Computed values

InGaZnO4 (amorphous, quench rate = 270 K/ps), O atom (bonded to 1 In, 2 Ga and 1 Zn; 3.07 Å from the defect) at an O vacancy holding one H (charge +1; as H on metal; the missing O was bonded to 1 In, 1 Ga and 1 Zn; nearest metals Ga at 2.0 Å, In at 2.1 Å, Zn at 2.7 Å, In at 3.1 Å and Ga at 3.4 Å) | r2SCAN meta-GGA (remark: such values missed their lab check; a learned potential made the glass) | oxygen-17 quadrupolar coupling C_Q -2.15 MHz | asymmetry ηQ of the quadrupole coupling tensor 0.87